Compound; Space group; Theory; Result
La2Pd2Bi; P4/mbm; r²SCAN+rVV10; "field gradient Vzz (La) -3.55 ×10²¹ V/m²; field gradient's asymmetry (La) 0.87; quadrupole coupling size (La) 17.7 MHz; highest NQR line (La) 3.48 MHz; field gradient Vzz (Pd) 12.4 ×10²¹ V/m²; field gradient's asymmetry (Pd) 0.10"
Tl4Sc3NpTe8; R-3m, No. 166; r²SCAN+rVV10; "mean Bader basin volume (Tl) 31.5 Å³; mean Bader basin volume (Sc) 12.3 Å³; mean Bader basin volume (Np) 23.2 Å³; mean Bader basin volume (Te) 41.3 Å³"
Y2MgAu4In; P4/mmm, No. 123; DFT (r2SCAN); "nearest neighbours (Mg–Au) 2.96 Å; nearest neighbours (Y–Au) 2.96 Å; nearest neighbours (Au–In) 3.04 Å"
Eu2ZnO2BrCl; I4mm, No. 107; DFT (r2SCAN); hole mass (in the ab plane) 24 m_e
CsCdInAs2; C2/m, No. 12; r²SCAN+rVV10; volume 32.5 Å³ per atom
MgNi2Cu; I4/mmm, No. 139; DFT (r2SCAN); "reflectance (450 nm) 52 %; reflectance (550 nm) 55 %; reflectance (633 nm) 59 %; reflectance (650 nm) 60 %"
KCeI4; C2/m, No. 12; r²SCAN+rVV10; net moment 0.00 μB per atom
CuFeBr2Cl2; P1, No. 1; r²SCAN+U+rVV10; "electrons per atom (filled shells, Cl 3p) 5.5; band centre from the valence band top (filled shells, Cl 3p) -3.52 eV"